Calculated properties

detailed balance with unit sticking on rev-vdW-DF2 gives surface-bound CH3CHCHC(CH3)O on aluminum-terminated RuAl(100) (remark: this method missed its lab check on binding energies) a log₁₀ of the desorption rate coefficient in s⁻¹ at 200 °C of -9.4, a log₁₀ of the desorption rate coefficient in s⁻¹ at 300 °C of -4.4 and a log₁₀ of the desorption rate coefficient in s⁻¹ at 400 °C of -1.0.
scalar-relativistic ωB97M-V predicts that an isolated N⁰–V⁰ atom pair (lowest state found, head-on (180° c.m. scattering), c.m. energies) (remark: not checked against measurements) has an apsis of the collision at 1000 eV of 0.3473 Å and an apsis of the collision at 3000 eV of 0.2142 Å.